monoclinic In₂₄Ra₂₇RbOSe₁₉ [Cm]; r2SCAN+rVV10; net magnetic moment: 0.00 μB per atom